First-principles data

## SrAg$_{6}$Si$_{2}$ in P4/mmm
DFT-r2SCAN results
lightness (L*): 81
CIE 1976 a* coordinate: -1
color parameter b*: 4
CIELAB chroma C*: 4

## Ba$_{2}$AgIn$_{3}$Ge$_{4}$ in P$\bar{4}$m2
DFT-r2SCAN results
average Bader volume per Ba atom: 27.9 Å3
average Bader volume per Ag atom: 23.8 Å3
average Bader volume per In atom: 24.2 Å3
average Bader volume per Ge atom: 26.7 Å3